Simulation summary

## Cr$_2$Nb$_2$CN (P2$_1$/m), neutral chromium vacancy (next to 1 C), 24 atoms/cell
LDA results
D(E) averaged from about 0.4 eV below to about 0.4 eV above E$_F$: 0.499 states/eV per atom

## Pd$_4$La$_2$AsP$_3$ (Amm2)
PBE results
remark: doubtful: it includes the strain energy of another functional's geometry
mixing energy relative to LaPd$_2$As$_2$ and LaPd$_2$P$_2$ in the I4/mmm structure: 0.669 meV/atom

## TiWV$_2$ (Fm$\bar{3}$m)
PBE results
D(E) averaged from about 0.2 eV below to about 0.2 eV above E$_F$: 1.687 states/eV per atom
mean Fermi velocity ⟨v$_F$⟩: 3.746 10⁵ m/s

## NiPdGe (P4/nmm), (100) slab, 3.6 Å slab
PBE results
remark: doubtful: it includes the strain energy of another functional's geometry
surface energy σ: 1.51 J/m^2

## GeSi$_7$ (Cmm2), (010) slab, d$_{slab}$ = 19.0 Å, hydrogen termination
PBE results
EA: 3.94 eV

## ZnMgO$_2$ (R$\bar{3}$m), nitrogen dopant on an oxygen site, substitution level 1/14
optB86b-vdW results
net μ$_{spin}$ per cell: 0.998 μ_B
highest spin moment of any atom: 0.335 μ_B

## Sn$_5$SiC$_6$ (P31m), boron dopant on a carbon site (site 3 of 3), substitution level 1/18
PBEsol results
energy of substitution: 0.53 eV

## ZrO2 (Pca21), (100) surface, 10.5 Å film
SevenNet-0+D3(BJ) (machine-learned potential) results
remark: doubtful: the cells may differ in a second way, such as a distortion that only some of them made, so their differences needn't come from the stated change
surface energy σ: 1.48 J/m^2
lab value: ZrO2 (monoclinic, P21/c): mean surface energy 1.9 J/m² (surface enthalpy, derived from experimental data)